{"compound": "reaction Si2* → 2 Si* on Al-terminated γ-TiAl(110)", "method": "r2SCAN+rVV10//rev-vdW-DF2", "remark": "the same calculation in rev-vdW-DF2 missed its lab check; the saddle has no imaginary mode on a rigid slab; the slab's lower magnetic state isn't used", "forward barrier Ea,fwd, referenced to the adsorbed reactant [eV]": 0.59}
{"compound": "MeSH adsorbed on β-Si3N4(0001) with 6.0 NH2 and 6.0 NH per nm²", "system": "coverage 0.67 per nm², intact", "method": "rev-vdW-DF2//r2SCAN+rVV10", "remark": "not checked against measurements", "Ead (negative values indicate attraction to the surface) [eV]": -0.32}
{"compound": "Si-N bond breaking in silicon nitride (modeled by the cluster Si(NH2)3-NH2) by H2O with assistance from F⁻ in aqueous solution", "system": "3 further explicit waters, etchant at 1 mol/L, associative path", "method": "ωB97M-V/SMD//B3LYP-D4", "remark": "this method missed its lab check; ωB97M-V's Si-N barriers are far below those from measured etch rates", "Gibbs energy of activation at 25 °C taken as the largest increase from the reactants or any preceding minimum [kJ mol⁻¹]": 93.1, "log₁₀(k_TST/s⁻¹) per bond (25 °C, [etchant] = 1 M)": -3.5, "dilute-limit log k at 25 °C (k = second-order Eyring rate constant per bond in M⁻¹ s⁻¹)": -3.5}
{"compound": "reaction Ru(cymene)(chd)* + O* → Ru(cyclo[C(CH(CH2)(CH3))CHCHC(CH3)CHCH])(chd)* + OH* on Ru(10-15)", "system": "chd: 1,3-cyclohexadiene, cymene: p-cymene", "method": "RPBE//rev-vdW-DF2", "remark": "close to its periodic image, so may depend on the cell's size; the barrier may be far too high, as the path may not begin at the reactant's lowest pose", "Ea relative to separately adsorbed reactants [eV]": 2.30}